First-principles data

Ba2MgSi2O7 [P-421m] by SevenNet-0 (machine-learned potential) -> V/N 15.8 Å^3/atom
Sr4Cu4SOSe2F4 [I4mm, No. 107] by DFT-PBEsol -> V/N 16.3 Å^3/atom
ThCr2Si2-type BaRu2As2 [I4/mmm] by DFT-r2SCAN -> V/N 21.5 Å^3/atom
Ti5MoSi4 [P4/m, No. 83] by DFT-r2SCAN -> V/N 14.9 Å^3/atom
Cu2MgTiSTe3 [Cm, No. 8] by PET-OMat-S (machine-learned potential) -> V/N 26.5 Å^3/atom
Ag2InSe2S [Cc, No. 9] by DFT-r2SCAN -> V/N 26.1 Å^3/atom
Nb2SbO7F [Cmmm] by DFT-PBEsol -> V/N 12.0 Å^3/atom
In8Bi3P5 [C2] by DFT-PBEsol -> V/N 31.3 Å^3/atom
Sr2InAg4Ga3 [P-4m2, No. 115] by DFT-PBEsol -> V/N 22.0 Å^3/atom
ZnCdHg6S4Te2Se2 [Cm, No. 8] by PET-OMAD-S (machine-learned potential) -> V/N 27.4 Å^3/atom
Sn3Ge3S4Te2 [Cm, No. 8] by DFT-PBEsol -> V/N 23.7 Å^3/atom
CuAu3Li16 [I4/m] by MACE-MPA-0 (machine-learned potential) -> V/N 16.4 Å^3/atom
HfAg5 [P4/mmm, No. 123] by DFT-r2SCAN -> V/N 18.0 Å^3/atom
ordered Mg1.5Zn4.5Al [Immm, No. 71] by DFT-PBEsol -> V/N 16.3 Å^3/atom
MoFe4 [I4/mmm, No. 139] by DFT-PBEsol -> V/N 11.8 Å^3/atom
Ru2Ir [P-3m1, No. 164] by DFT (LDA) -> V/N 13.4 Å^3/atom
Mg2Y2Ag3Au [I4mm, No. 107] by DFT-PBEsol -> V/N 20.4 Å^3/atom
Au3VSe4 [P-43m] by DFT-HSE06 -> V/N 27.7 Å^3/atom
NaPrO2 [I41/amd, No. 141] by r2SCAN-L -> V/N 15.2 Å^3/atom
RePtFe2 [C2/m, No. 12] by DFT-PBEsol (remark: not the ground state) -> V/N 12.4 Å^3/atom
Sn4PtS8Se2 [Cm, No. 8] by r2SCAN+D3(BJ)-ATM -> V/N 23.3 Å^3/atom
Rh2Co3Ni [P3m1] by DFT-PBEsol -> V/N 11.7 Å^3/atom
Mg2YNi [Cmcm, No. 63] by DFT-PBEsol -> V/N 20.2 Å^3/atom
V2MoRuCN [C2] by DFT-r2SCAN -> V/N 11.1 Å^3/atom